Simulation summary

PBEsol predicts that Si: the Si(001) surface with 1 Cl, 1 Ge and 3 Si added, structure c5bc70 has an energy from the start of -1.55 eV.